{"compound": "4H-SiC", "system": "Cᵢ-P_C, C(h) site, total magnetization 0 μ_B (q = +3) and 1 μ_B (q = +2), metastable structure at q = +2", "method": "DD-r²SCAN", "remark": "it has rearranged away from the named sites; the pair isn't bound at some charges", "(+3/+2) CTL above the VBM [eV]": 1.79, "(+3/+2) CTL below the CBM [eV]": 1.72}
{"compound": "GaN", "system": "Hᵢ-P_N, M_tot = 1 μ_B at q = 0, M_tot = 0 μ_B at q = -1, metastable state at q = -1", "method": "r2SCAN meta-GGA", "remark": "one charge is never the lowest (negative U); this method missed its lab check", "(0/-1) CTL above the VBM [eV]": 1.84, "(0/-1) CTL below the CBM [eV]": 0.52}